First-principles data

Formula & Case & Theory & Remark & Packing density with the lowest energy per molecule (out of 3.49, 4.07 and 4.88) [molecules/nm²] \\
\hline
OH-saturated 4H-SiC(0001), each outermost Si carrying one OH & ordered monolayer of the silanetriol C12H12O3Si (O-H* + R-Si(OH)3 → O-Si(OH)2R* + H2O, R = biphenyl-4-yl) & rev-vdW-DF2 & this kind of calculation missed its lab check; on the hexagonally stacked one of this polytype's two terraces; the silanes aren't cross-linked; at one density or more, a packing that reacted further is lower, so the layer may not last & 3.49 \\